DFT-HSE06 predicts that In5P4Sb [Imm2] (-1.2% biaxial strain in the (100) plane) has a calculated Eg of 0.81 eV.

DFT-HSE06 gives ScAu2NiB [P4/mmm] a lowest ω_opt(Γ) (< 0 if imaginary) of -81.37 cm^-1.

DFT-PBEsol predicts that HfRh4SiZn2 [#123] has a bulk resistivity at room temperature of 15.7 μΩ-cm.

DFT-PBEsol gives CMo2V [#194] (lattice fixed to that of Ti2VC) a density of electronic states g(E) within roughly 0.2 eV on either side of the Fermi level of 0.803 states/eV per atom, a spin polarisation in the vicinity of the Fermi level of -3.88 % and a maximum local spin moment of 0.635 μB.

DFT-PBEsol gives Al4ScTi [#216] a formation energy of -0.40 eV/atom.

HISS predicts that InSTe [#63] (pressurized to 4.5 GPa) (remark: without LO-TO splitting) has a highest-frequency Γ mode without LO–TO splitting of 277 cm^-1.

DFT-PBEsol gives PdY [#63] (+2.4% axial strain along [010] at fixed cross-section) a density of electronic states g(E) within roughly 0.2 eV on either side of the Fermi level of 0.690 states/eV per atom, a mean Fermi velocity ⟨vF⟩ of 4.728 10⁵ m/s, an energy difference ΔE with respect to the unstrained lattice of 5.520 meV per atom and a uniaxial stress (+ tensile, − compressive) of 3.158 GPa.

PET-MAD-S 1.6 (machine-learned potential) predicts that InGa2AlSb4 [P3m1] has a G_VRH of 26.23 GPa, a Young's modulus (Voigt–Reuss–Hill average) of 66.39 GPa, a stiffness matrix element C11 of 85.42 GPa, a stiffness matrix element C12 of 31.46 GPa, a stiffness matrix element C13 of 22.77 GPa and a stiffness matrix element C33 of 100.5 GPa.

MACE-MPA-0 (machine-learned potential) gives NaLiSrSiO4 [I-4] a compression modulus of 82 GPa.

DFT-r2SCAN gives Li2O [#225] (uniaxial strain ε = +4.5% along [001]) a static dielectric constant κ of 7.6. When unstrained Li2O (Fm-3m) is measured, the static permittivity is 6 (at 7-15 GHz, before irradiation, microwave cavity perturbation).

DFT-HSE06 gives CuPtWZn [#216] (remark: doubtful: the cell is unstable against strain in DFT) a compression modulus of 215 GPa.

DFT-r2SCAN predicts that PdB [Cmcm] (on the lattice of NiB) has a density of electronic states g(E) within roughly 0.2 eV on either side of the Fermi level of 0.203 states/eV per atom and a mean Fermi velocity ⟨vF⟩ of 7.390 10⁵ m/s.

DD-RSH-CAM gives HfO2 [#29] (+2% (100) biaxial strain, out-of-plane dimension fixed) a calculated Eg of 7.00 eV. When unstrained HfO2 (phase not stated) is measured, the band gap is 5.5 eV (approximate).

DFT-r2SCAN predicts that MgCdZnS3 [R3m] (remark: without LO-TO splitting) has a highest-frequency Γ mode without LO–TO splitting of 365 cm^-1.

DFT-r2SCAN predicts that PbS2Zn [#31] has a calculated lowest direct bandgap of 2.398 eV.

DFT-r2SCAN gives BiCaSe3 [#12] (lattice fixed to that of BaBiSe3) a lowest ω_opt(Γ) (< 0 if imaginary) of -47.80 cm^-1.

B3LYP+SOC predicts that ordered Cs0.5Rb0.5BrF [#107] has a volume per atom of 31.2 Å³/atom.

DFT-r2SCAN gives Br4NaTl3 [#65] (remark: without LO-TO splitting) a highest-frequency Γ mode without LO–TO splitting of 114 cm^-1.

DFT-r2SCAN predicts that Ba2SrP2O6 [C2/m] (on the lattice of Ba2SrB2O6) has a calculated Eg of 0.42 eV.

HISS gives CuLa3Se7Sn [#173] (-2.4% biaxial strain parallel to (0001)) a calculated lowest direct bandgap of 2.398 eV.

PBEsol+U predicts that O4ScV [#63] has a hole eff. mass (directional harmonic avg.) of 2.496 m0.

SOGGA predicts that InP2Ti4Zn [#187] has a calculated Eg of 0.00 eV.

DFT-HSE06 gives HgN2Si [#122] (lattice fixed to that of CdSiN2) a calculated Eg of 1.80 eV.

DFT-r2SCAN gives As3GaIn2 [#119] (remark: without LO-TO splitting) a highest-frequency Γ mode without LO–TO splitting of 245 cm^-1.